Q: What does r2SCAN's bands with HSE06's correction to the gap (without spin-orbit coupling) give for rhombohedral Au3K3P2 in R-3m (temperature: 300, carriers: electrons, doping: 19)?
A: The calculated band gap of the band structure used is 1.71 eV.

Q: What does r2SCAN's bands with HSE06's correction to the gap (without spin-orbit coupling) give for tetragonal BeNaN in P4/nmm (temperature: 300, carriers: electrons, doping: 19)?
A: The calculated band gap of the band structure used is 3.67 eV.

Task: estimate the r2SCAN's bands with HSE06's correction to the gap (without spin-orbit coupling) result for perovskite TaKO3 (temperature: 300, carriers: electrons, doping: 19).
Answer: calculated band gap of the band structure used 3.58 eV

Q: What does r2SCAN's bands with HSE06's correction to the gap (without spin-orbit coupling) give for trigonal Zn2MgO3 in P-3m1 (temperature: 300, carriers: electrons, doping: 19)?
A: The calculated band gap of the band structure used is 3.74 eV.